DFT results

Calculations on YScInN3 in C2/m (C2/m order with 57% unlike pairs) with DFT-HSE06 (remark: doubtful: it includes the strain energy of another functional's geometry) yield a relative energy vs. the C2/m ordering with 71% heteroatomic pairs of -14.17 meV per atom.